First-principles data

Task: estimate the r²SCAN result for SrPb2AuO6 (No. 65).
Answer: ωp,min over all directions 1.11 eV, maximum plasma frequency over all directions 3.08 eV, rms electron velocity at the Fermi level 4.75 10⁵ m/s, resistivity scaling figure of merit ρ0 × λ 45.9 10⁻¹⁶ Ω m², resistivity × electron MFP, best axis 24.5 10⁻¹⁶ Ω m² and resistivity times electron mean free path along the axis where the product is largest 192.8 10⁻¹⁶ Ω m²

Q: What does HSE06 give for diboron trisulfide (No. 167)?
A: The computed smallest valence-to-conduction band separation at the same k-point is 2.32 eV.